Calculated properties

formula & method & calculated density [g/cm3] & decomposition energy (negative if stable) [meV/atom] & cohesive energy E$_c$ [eV per atom] & expt. \\
\hline
tetragonal copper tetraiodomercurate & DFT (r2SCAN) & 5.93 & -5 & 2.17 & density = 6.116 g/cm³ (tetragonal (red)) \\